Computed values

Q: What does SevenNet-l3i5 (machine-learned potential) give for GeHf2O6 (space group C2, No. 5) ((100) in-plane biaxial strain of +2.4%)?
A: The volume is 22 Å^3/atom.